scalar-relativistic PBE0 predicts that the Hg–Hg pair (neutral atoms, isolated) (lowest state found, referenced to the free atoms) (remark: not checked against measurements) has an interatomic potential energy U(r) at r = 2.8 Å of 0.180 eV and an interatomic potential energy U(r) at r = 3 Å of 0.049 eV.

PBEsol ΔSCF on HSE06 geometries gives an O atom (bonded to 2 Al at 1.75 to 1.91 Å and 1 Ga at 2.00 Å; 4.4 Å from the defect's centre; 2.5 Å into the amorphous Al2O3 from the interface) at an As vacancy (charge +1; 1.9 Å into the In0.5Ga0.5As from the interface) in a stack of Al2O3 film on a cation-terminated (001) In0.5Ga0.5As substrate (remark: atoms' shifts narrowly missed their lab check; one small model of the interface; the alloy is an ordered stand-in) an O 1s core-level shift relative to the same atom in the defect-free structure of 0.74 eV, an initial-state part of the defect-induced O 1s BE shift (same atom, with vs. without the defect) of 1.03 eV and a final-state contribution to the O 1s core-level shift relative to the same atom without the defect of -0.29 eV.